With PBEsol on HSE06 geometries, we obtain for Al replacing Hf (Al_Hf) in ordered Hf₀.₅Zr₀.₅O₂ (space group Pc, No. 7) (polar orthorhombic phase, Hf and Zr in alternate (001) planes, charge +1, spin 1, about C1 symmetry, nucleus: Zr with 7 O at 2.04 to 2.29 Å, 3.8 Å from the atom with the most spin) (remark: a lower, rearranged state exists) a quadrupole coupling eQVzz/h of ⁹¹Zr of -16.0 MHz and a net spin on the atom (in its Voronoi cell) of -0.006 electrons.

Calculations on a vacancy–Cl defect pair (Va_O–Cl_O) in monoclinic ZrO₂ (space group P2₁/c, No. 14) (charge -2, spin 1/2, on the O site with 4 Zr at a mean 2.21 Å and the O site with 3 Zr at a mean 2.09 Å, about C1 symmetry, nucleus: Zr with 5 O at 2.13 to 2.45 Å and 1 Cl at 2.41 Å, 3.19 Å from the atom with the most spin) with PBEsol on HSE06 geometries (remark: not checked against measurements) yield a quadrupole coupling eQVzz/h of ⁹¹Zr of 14.6 MHz.